1. V2N (P-31m), Cr on V's site: r²SCAN (remark: not checked against measurements) solution energy (against bulk Cr and bulk V) 1.17 eV
2. amorphous In-Ga oxide (In:Ga = 1:2), O atom (of a hydroxyl; neighbours Ga at 1.91 Å (which has 4 O), In at 2.29 Å (6 O), In at 2.33 Å (6 O); H at 0.991 Å; 0.99 Å from the defect) at interstitial H (charge +1; as a hydroxyl; nearest metals Ga at 2.4 Å, Ga at 2.5 Å, In at 2.5 Å, Ga at 2.6 Å and In at 2.8 Å): r2SCAN with a full core hole (remark: such values missed their lab check; a learned potential made the glass) shift of the onset of the O K-edge absorption (relative to the same atom without the defect) 2.17 eV, shift of the centroid of the O K-edge absorption (relative to the same atom without the defect) 0.93 eV